r²SCAN on HSE06 geometries run on zinc-blende InP [F-43m], S–vacancy defect pair (SP–VIn), charge 0, spin 1, about Cs symmetry, nucleus: P with 3 In at 2.55 to 2.56 Å, with the most spin, mean of 2 alike (remark: the ground state is unsure; the isotropic part lacks core polarization) finished: ³¹P isotropic hyperfine interaction a_iso = 176 MHz, ³¹P anisotropic hyperfine coupling constant b (A∥ = a + 2b) = 113 MHz
r²SCAN on HSE06 geometries run on diamond-cubic Ge, Sb–vacancy pair (E center) (SbGe–VGe), at the measured lattice, charge -1, spin 1, about C3v symmetry, nucleus: Ge with 3 Ge at 2.48 to 2.50 Å, with the most spin, mean of 3 alike (remark: the ground state is unsure; probably depends on the cell's size) finished: atomic spin population (Voronoi partitioning) = 0.202 electrons